DFT results

* intermediate in the aqueous cleavage of the Si-Cl bond of Si(OSiH3)(OH)2-Cl (a cluster model of SiO2 with leftover Cl) by HF, 3 further explicit waters, etchant at 1 mol/L, associative path; at this point: adduct: ωB97M-V/SMD//B3LYP-D4 Si-Cl Wiberg bond order (bond to the leaving group) 0.45, intrinsic atomic orbital charge on the central Si 1.84 e, intrinsic atomic orbital charge on the leaving Cl -0.61 e, Si-F Wiberg bond order (new bond) 0.50